{"compound": "cubic Rh-Co-Al compound RhCoAl₂ (110)", "space_group": "Fm3̄m, No. 225", "system": "4.1 Å film", "method": "HSE06", "computed band gap [eV]": 0.00}
{"compound": "Ag2ClF2", "space_group": "Fddd", "system": "(001) surface, 7.1 Å film", "method": "HSE06", "computed band gap [eV]": 0.00}
{"compound": "trigonal ordered Ga₀.₅Al₁.₅NP (112̄0)", "space_group": "P3m1, No. 156", "system": "5.2 Å film", "method": "HISS", "computed band gap [eV]": 2.63}
{"compound": "orthorhombic Ti-Al compound TiAl (010)", "space_group": "Pmma, No. 51", "system": "9.7 Å film", "method": "r2SCAN+D3(BJ)-ATM", "computed band gap [eV]": 0.00, "experimental value": "bulk TiAl (phase not stated): band gap = 0 eV (metallic, no gap)"}